HSE06-D3(BJ) on r²SCAN+rVV10 geometries run on a bilayer of GaSe-type In2SSe (S-In-In-Se from the bottom) on InSe in AbbA BaaB stacking, sites lettered from the bottom, anions in capitals, strained to a common lattice (remark: not checked against measurements) finished: potential step (top vacuum minus bottom vacuum) = 128.0 mV
HSE06-D3(BJ) on r²SCAN+rVV10 geometries run on a bilayer of BiTeCl (Te-Bi-Cl from the bottom) in AbC BcA stacking, sites lettered from the bottom, anions in capitals (remark: not checked against measurements) finished: potential step (top vacuum minus bottom vacuum) = -2018.0 mV
HSE06-D3(BJ) on r²SCAN+rVV10 geometries run on a bilayer of GaSe-type GaInSe2 (Se-In-Ga-Se from the bottom) on SnSe2 in AbC AbbA stacking, sites lettered from the bottom, anions in capitals, strained to a common lattice (remark: not checked against measurements) finished: potential step (top vacuum minus bottom vacuum) = 311.1 mV
rev-vdW-DF2 run on bilayer of SnSSe (Se-Sn-S from the bottom) on SnSSe (S-Sn-Se from the bottom) in AbC AcB stacking, anion positions in capital letters, lowest atomic plane first (remark: not checked against measurements) finished: potential step (top vacuum minus bottom vacuum) = 13.2 mV, interlayer shear mode (SM) frequency for rigid layers = 18.8 cm-1, interlayer breathing mode frequency in the rigid-layer approximation = 29.1 cm-1, electrostatic potential offset Δφ of the upper layer relative to the lower (averaged over atomic positions) = 14.0 mV
optB86b-vdW run on bilayer of α-In2Se3-type Al2Te3 (fourfold side down) midway between AbBcA BaAcB and AbBcA CbBaC stacking, anion positions in capital letters, lowest atomic plane first (remark: not checked against measurements; rough, as the gap is nearly or fully closed) finished: potential step (top vacuum minus bottom vacuum) = -2105.9 mV
optB86b-vdW run on a bilayer of H-MoSeTe (Se-Mo-Te from the bottom) on H-MoSeTe (Te-Mo-Se from the bottom) in AbA BcB stacking, sites lettered from the bottom, anions in capitals (remark: not checked against measurements) finished: potential step (top vacuum minus bottom vacuum) = -72.5 mV, interlayer shear mode (SM) frequency for rigid layers = 17.1 cm-1, interlayer breathing mode frequency in the rigid-layer approximation = 28.1 cm-1, valence band splitting at the K point (top two bands) = 74 meV, electrostatic potential offset Δφ of the upper layer relative to the lower (averaged over atomic positions) = -70.6 mV
HSE06-D3(BJ) on r²SCAN+rVV10 geometries run on bilayer of GaSe-type Ga2SSe (Se-Ga-Ga-S from the bottom) on HfS2 midway between AbC AccA and AbC BaaB stacking, stacking listed bottom to top, anions in uppercase, layers strained to a common in-plane lattice constant (remark: not checked against measurements) finished: potential step (top vacuum minus bottom vacuum) = -205.9 mV
HSE06-D3(BJ) on r²SCAN+rVV10 geometries run on parallel bilayer of H-WTe2 on SnS2 in AbC BcB stacking, stacking listed bottom to top, anions in uppercase, layers strained to a common in-plane lattice constant (remark: not checked against measurements; rough at this method's coarser settings) finished: potential step (top vacuum minus bottom vacuum) = 91.3 mV
rev-vdW-DF2 run on a bilayer of H-MoSTe (Te-Mo-S from the bottom) on H-MoSTe (S-Mo-Te from the bottom) in AbA BcB stacking, sites lettered from the bottom, anions in capitals (remark: not checked against measurements) finished: potential step (top vacuum minus bottom vacuum) = -21.7 mV, interlayer shear mode (SM) frequency for rigid layers = 16.1 cm-1, interlayer breathing mode frequency in the rigid-layer approximation = 27.7 cm-1, valence band splitting at the K point (top two bands) = 37 meV, electrostatic potential offset Δφ of the upper layer relative to the lower (averaged over atomic positions) = -16.8 mV
rev-vdW-DF2 run on MoSSe/MoSSe bilayer (AbA BcB, bottom layer S-Mo-Se, top layer Se-Mo-S, both read upward), under -2% biaxial strain, stacking listed bottom to top, anions in uppercase (remark: not checked against measurements) finished: potential step (top vacuum minus bottom vacuum) = -31.6 mV, interlayer shear mode (SM) frequency for rigid layers = 18.0 cm-1, interlayer breathing mode frequency in the rigid-layer approximation = 31.6 cm-1, valence band splitting at the K point (top two bands) = 38 meV, electrostatic potential offset Δφ of the upper layer relative to the lower (averaged over atomic positions) = -28.4 mV
rev-vdW-DF2 run on bilayer of GaSe-type Ga2SSe (S-Ga-Ga-Se from the bottom) in AbbA AbbA stacking, anion positions in capital letters, lowest atomic plane first (remark: not checked against measurements) finished: potential step (top vacuum minus bottom vacuum) = 529.8 mV
rev-vdW-DF2 run on bilayer of boron phosphide on WSSe (Se-W-S from the bottom) in AbA Cb stacking, stacking listed bottom to top, anions in uppercase, layers strained to a common in-plane lattice constant (remark: not checked against measurements) finished: potential step (top vacuum minus bottom vacuum) = -482.5 mV, interlayer shear mode (SM) frequency for rigid layers = 29.2 cm-1, interlayer breathing mode frequency in the rigid-layer approximation = 56.8 cm-1
r²SCAN+rVV10 run on a bilayer of GaSe-type GaInS2 (S-Ga-In-S from the bottom) in AbbA BaaB stacking, sites lettered from the bottom, anions in capitals (remark: not checked against measurements) finished: potential step (top vacuum minus bottom vacuum) = -788.8 mV, areal density of electrons transferred from the bottom to the top layer = -0.62 ×10¹² cm⁻²
HSE06-D3(BJ) on r²SCAN+rVV10 geometries run on 5-layer stack of InSe in AbbA CaaC BccB CaaC AbbA stacking, anion positions in capital letters, lowest atomic plane first (remark: not checked against measurements) finished: potential step (top vacuum minus bottom vacuum) = 0.0 mV, 2D polarization Pz (+z upward, normal to the layers) = 0.000 pC/m
HSE06-D3(BJ) on r²SCAN+rVV10 geometries run on a bilayer of BiTeBr (Te-Bi-Br from the bottom) midway between AbC AbC and AbC BcA stacking, sites lettered from the bottom, anions in capitals (remark: not checked against measurements) finished: potential step (top vacuum minus bottom vacuum) = -1713.6 mV
HSE06-D3(BJ) on r²SCAN+rVV10 geometries run on antiparallel bilayer of H-WTe2 on ZrS2 in AbC CbC stacking, stacking listed bottom to top, anions in uppercase, layers strained to a common in-plane lattice constant (remark: not checked against measurements) finished: potential step (top vacuum minus bottom vacuum) = 231.1 mV
optB86b-vdW run on bilayer of α-In2Se3-type In2Te3 (fourfold side down) in AbBcA BcCaB stacking, anion positions in capital letters, lowest atomic plane first (remark: not checked against measurements; rough, as the gap is nearly or fully closed; a layer's own planes slip at some shifts, so it may keep its form only by symmetry) finished: potential step (top vacuum minus bottom vacuum) = -1417.7 mV, interlayer shear mode (SM) frequency for rigid layers = 13.5 cm-1, interlayer breathing mode frequency in the rigid-layer approximation = 17.9 cm-1
optB86b-vdW run on bilayer of α-In2Se3-type Al2Se3 (fourfold side down) midway between AbBcA BaAcB and AbBcA CbBaC stacking, anion positions in capital letters, lowest atomic plane first (remark: not checked against measurements; rough, as the gap is nearly or fully closed) finished: potential step (top vacuum minus bottom vacuum) = -3320.7 mV
rev-vdW-DF2 run on a bilayer of ZrSSe (S-Zr-Se from the bottom) on ZrS2 midway between AbC AbC and AbC BcA stacking, sites lettered from the bottom, anions in capitals, strained to a common lattice (remark: not checked against measurements) finished: potential step (top vacuum minus bottom vacuum) = -17.9 mV